Computed values

Crystal, System, Method, Remark, Result
"substrate-free ZrO₂ film with a thickness of 6 cation layers, cut parallel to the (111) plane of the polar Pca21 crystal", "polar axis c, OH⁻ and H⁺ added on the positive and negative faces (1 × each), co-doped 2 La for Zr and 1 O vacancy per 46 Å² cell, dopants in the positive face's top cation layer", LDA on r²SCAN+rVV10 geometries, not checked against measurements; sensitive to the arrangement of H, change on doping in the vacuum-level step (polarization's positive face minus polarization's negative face) -1.18 eV
freestanding (011)-oriented monoclinic Hf₀.₅Zr₀.₅O₂ (P21/c) thin film with a thickness of 8 cation layers, "Hf/Zr on alternate atomic planes, both surfaces substituted, each with 1 × (3 O → 2 N) per 38 Å² cell", r²SCAN+rVV10, not checked against measurements, mean bond length in cation layer 7 (counted from the face with the higher vacuum level) 2.140 Å; mean bond length in cation layer 8 (counted from the face with the higher vacuum level) 2.060 Å